W2MoS6 (Cm), sheet, 3 layers / HSE06@PBE / computed E_g: 1.61 eV
monoclinic BaSrAl4Ga4 (#12) / MACE-MPA-0 (machine-learned potential) / V/N: 22.1 A^3/atom
rhombohedral LaNi2Si(11-20) surface (#166), 8.0 Å film / PBE (remark: doubtful: it includes the strain energy of another functional's geometry) / surface formation energy: 1.39 J m-2
trigonal ScAl3N4(11-20) surface (#156), 8.0 Å film / r2SCAN / nearest-neighbor distance averaged over all atoms: 1.869 Å / film thickness t from the outermost nuclear positions: 6.945 Å / shortest interatomic distance: 1.784 Å
orthorhombic TaNb2BiO10 (#38), Sn on the Nb site (Sn_Nb) (site 1 of 2), 1 in 4 / PBE / a-axis lattice constant: 7.314 Å / unit-cell edge length b: 7.334 Å / c lattice constant: 9.704 Å / mean dopant-site bond length (CN = 5): 2.015 Å / per-atom volume change ΔV/V_0: 2.722 %
monoclinic WMoO6 (#6) / rev-vdW-DF2 / a-axis lattice constant: 3.842 Å / unit-cell edge length b: 3.740 Å / c lattice constant: 7.291 Å / density ρ: 6.128 g/cc / nearest-neighbor distance averaged over all atoms: 1.788 Å / β angle of the conventional unit cell: 103.6 deg
cubic Mg2ZnPd(110) surface (#225), 6.9 Å film / r2SCAN (remark: doubtful: it includes the strain energy of another functional's geometry) / surface formation energy: 1.01 J m-2
α-Ge3N4, neutral O interstitial (O_i), 28-atom cell, N-rich / SevenNet-0 (machine-learned potential) / formation enthalpy: 1.19 eV